Calculated properties

At the ωB97M-V//ωB97X-D3(BJ) level, gaseous WCl5(SMe) (name: pentachloro(methanethiolato)tungsten) shows a ΔE_relax (cation, neutral geometry → rearranged cation geometry) of -1.15 eV and a ΔE_relax (anion, neutral geometry → anion geometry) of -0.30 eV.

According to ωB97M-V//ωB97X-D3(BJ), gaseous Si(nPr)Cl2 (name: dichloro(propyl)silicon) has a change in cation energy upon geometry optimization from the neutral structure of -1.23 eV and a ΔE_relax (anion, neutral geometry → anion geometry) of -0.91 eV.

According to ωB97M-V//ωB97X-D3(BJ), gaseous Bi(OH) (name: hydroxobismuth) has a change in cation energy upon geometry optimization from the neutral structure of -0.10 eV and a ΔE_relax (anion, neutral geometry → anion geometry) of -0.08 eV.

According to ωB97M-V//ωB97X-D3(BJ), gaseous BEt2Cl (name: chlorodiethylborane) has a change in cation energy upon geometry optimization from the neutral structure of -0.56 eV.

According to ωB97M-V//ωB97X-D3(BJ), gaseous Co(NH2)2 (name: diamidocobalt) (remark: spin-contaminated) has a change in cation energy upon geometry optimization from the neutral structure of -0.26 eV.

According to ωB97M-V//ωB97X-D3(BJ), gaseous PtO3 (name: platinum trioxide) (remark: spin-contaminated) has a change in cation energy upon geometry optimization from the neutral structure of -0.05 eV.

According to ωB97M-V//ωB97X-D3(BJ), gaseous IrO2H (name: hydridodioxoiridium) has a change in cation energy upon geometry optimization from the neutral structure of -0.27 eV and a ΔE_relax (anion, neutral geometry → anion geometry) of -0.39 eV.

According to ωB97M-V//ωB97X-D3(BJ), gaseous MnOCl (name: chlorooxomanganese) (remark: spin-contaminated; a ground state's spin is unsure) has a ΔE_relax (cation, neutral geometry → rearranged cation geometry) of -0.72 eV.

At the ωB97M-V//ωB97X-D3(BJ) level, gaseous CH2=CHCN (name: acrylonitrile) shows a change in cation energy upon geometry optimization from the neutral structure of -0.19 eV.

At the ωB97M-V//ωB97X-D3(BJ) level, gaseous GaH2 (name: gallium dihydride) shows a change in cation energy upon geometry optimization from the neutral structure of -1.06 eV and a ΔE_relax (anion, neutral geometry → anion geometry) of -0.40 eV.

At the ωB97M-V//ωB97X-D3(BJ) level, gaseous SnCl3(SMe) (name: trichloro(methanethiolato)tin) shows a change in cation energy upon geometry optimization from the neutral structure of -0.46 eV and a ΔE_relax (anion, neutral geometry → anion geometry) of -1.25 eV.

At the ωB97M-V//ωB97X-D3(BJ) level, gaseous Ga(iPr)3 (name: triisopropylgallium) shows a change in cation energy upon geometry optimization from the neutral structure of -0.84 eV.